Simulation summary

adsorbed HCO on Al/Rh-terminated RhAl(110); rev-vdW-DF2 (remark: this method missed its lab check); formation energy (against CH4(g), H2O(g) and H2(g)) 1.37 eV
a-GaZnO (Ga:Zn = 1:1), Zn atom (bonded to 4 O; 2.24 Å from the defect) at an O vacancy (charge +2; the missing O was bonded to 1 Ga and 3 Zn; nearest metals Ga at 2.1 Å, Zn at 2.2 Å, Zn at 2.2 Å, Zn at 2.2 Å and Ga at 3.0 Å); r2SCAN meta-GGA (remark: not checked against measurements; a learned potential made the glass; includes a lasting rearrangement of the glass; without the cell's charged background, about 0.2 eV higher per unit of positive charge; with the core hole its sign may differ); initial-state Zn 1s binding-energy shift (relative to its element's mean in the defect-free film) 0.15 eV; initial-state Zn 1s binding-energy shift (relative to the same atom without the defect) 0.03 eV
amorphous mixed oxide of indium, gallium and zinc in the atomic proportions 1:1:4, Zn atom (bonded to 4 O at 1.94 to 2.08 Å), no defects, quench #4; r2SCAN with semicore states (remark: such values missed their lab check; a learned potential made the glass); quadrupole coupling C_Q of ⁶⁷Zn -13.3 MHz
Cu substituting for Si at the (110) twin boundary in MnP-type NiSi, one solute atom per 0.68 nm²; RPBE (remark: not checked against measurements; the fracture surfaces are metastable); Rice-Wang change in the work of separation per solute atom (negative if embrittling) (solute at its most stable site on either fracture surface) 0.23 eV